Si (Fd-3m, #227), ruthenium on the silicon site at the undissociated screw dislocation, Burgers vector 1/2⟨110⟩, line along ⟨110⟩, core structure: glide set, reconstructed with a double period, one defect per 15.4 Å of line
functional: HSE06 on r2SCAN geometries
remark: not checked against measurements
most stable charge state at the dislocation core with the Fermi level at mid-gap: 0.00 e
stable q (bulk site, E_F − E_V = E_g/2): 0.00 e
(0/-1) transition level above the bulk valence band maximum for the defect at the dislocation core: 0.63 eV
(-1/-2) transition level above the bulk valence band maximum for the defect at the dislocation core: 0.71 eV

gaseous SiEt3, name: triethylsilicon
functional: G0W0@ωB97X-D3(BJ)//ωB97X-D3(BJ)
remark: not checked against measurements
E_B of occupied level 13 (numbered from the HOMO, degenerate levels grouped): 15.7 eV
E_B of occupied level 14 (numbered from the HOMO, degenerate levels grouped): 16.0 eV
E_B of occupied level 15 (numbered from the HOMO, degenerate levels grouped): 20.1 eV
E_B of occupied level 16 (numbered from the HOMO, degenerate levels grouped): 20.6 eV
E_B of occupied level 17 (numbered from the HOMO, degenerate levels grouped): 23.9 eV
E_B of occupied level 18 (numbered from the HOMO, degenerate levels grouped): 24.3 eV

oxidation of the Si-H bond of Si(SiH3)2F-H by peracetic acid in HF-containing aqueous solution, Si(SiH3)2F-H modelling Si, microsolvated by 3 additional waters, 1 M etchant with its components preassociated, oxidation via a stepwise route
functional: ωB97M-V/SMD//B3LYP-D4
remark: this method missed its lab check
Gibbs free energy of the reactant complex relative to the separated reactants at 25 °C: 20.6 kJ/mol
G(adduct intermediate) − G(separated reactants) at 25 °C: 36.9 kJ/mol
second-transition-state Gibbs free energy relative to the reactant asymptote, H-O forms, Si-H breaks, O-O breaks and 2 H transfers, 25 °C: 99.1 kJ/mol
free energy of the product complex with respect to the isolated reactants at 25 °C: -426.1 kJ/mol

MgO (Fm-3m, #225), defect pair of a B atom occupying a Mg lattice site and a Ga atom occupying a Mg lattice site, charge +1, spin 1/2, about Cs symmetry, nucleus: O with 1 B at 1.53 Å and 5 Mg at 2.09 to 2.40 Å, 1.53 Å from the atom with the most spin, mean of 2 alike
functional: DD-PBE0 on HSE06 geometries
remark: this charge is never the stable one
Fermi contact hyperfine coupling a_iso of ¹⁷O: -60.2 MHz
anisotropic ¹⁷O hyperfine coupling constant b (A∥ = a + 2b): -6.44 MHz
C_Q(¹⁷O): -4.27 MHz
integrated spin magnetization in the atom's Voronoi volume: 0.045 electrons

Si4O5N2 (amorphous), reaction Si-N + H2 → Si-H + H-N of one molecule with one Si-N bond, at one 1.84 Å bond picked for a low transition state and for a low product, with the attacked Si bonded to 3 O and 1 N, and the leaving N to 3 Si at angles of 110° and 142° to the bond, at the transition state
functional: r2SCAN+rVV10
remark: a learned potential made the glass
net atomic charge on the attacked Si (Bader): 3.14 e
Bader charge of the leaving nitrogen: -2.14 e
Bader charge on the attacking H atom of the molecule: -0.17 e
Bader charge q(H) of the transferred atom: 0.10 e

monoclinic ZrO2 (P21/c), F on O's site next to Ga on Zr's site, charge +1, spin 1/2, on the O site with 3 Zr at a mean 2.09 Å, about C1 symmetry, nucleus: F with 2 Zr at 2.10 to 2.12 Å and 1 Ga at 2.40 Å, part of the defect, 2.78 Å from the atom with the most spin
functional: PBEsol on HSE06 geometries
remark: a lower, rearranged state exists; in a test radical the isotropic part was over 25% off the all-electron value
isotropic ¹⁹F hyperfine coupling constant: -5.93 MHz
anisotropic ¹⁹F hyperfine constant b (A∥ = a + 2b): 3.98 MHz

silanol-terminated SiO2 (α-cristobalite, (101) face) with 4.9 single ≡Si–OH sites per nm², C atom (bonded to H, N and 2 C; one of 4 alike) of intact adsorbed bis(N,N'-diisopropylacetamidinato)magnesium, adsorbed at a surface density of 0.61 × 10¹⁴ per cm²
functional: r2SCAN on r2SCAN+rVV10 geometries
remark: at best metastable, as a reacted form is lower
C Bader charge (ground state): 0.47 e
Bader charge of C with the core hole (hole charge included): -0.69 e
Bader electrons gained by the adsorbate upon core-hole creation (overestimates the charge transfer): 0.07
difference between the highest and lowest initial-state C 1s shifts of like atoms: 0.15 eV

In on Ta's site in amorphous Ta75Si25, mean over sites
functional: PBEsol on r2SCAN geometries
remark: not checked against measurements; a learned potential made the glass; only 1 site gave a value; sites were chosen for an easy hop of the host's atom
migration barrier into a neighboring Ta vacancy: 0.17 eV
excess activation energy of vacancy-mediated hopping over Ta's own (hop barrier difference less vacancy binding): -0.71 eV